Calculated properties

Hf3Zr3FeSn2 (P-62m, no. 189) | r2SCAN | mean atoms-in-molecules (AIM) charge on Hf: 0.86 e | mean atoms-in-molecules (AIM) charge on Zr: 1.06 e | mean atoms-in-molecules (AIM) charge on Fe: -2.28 e | mean atoms-in-molecules (AIM) charge on Sn: -1.74 e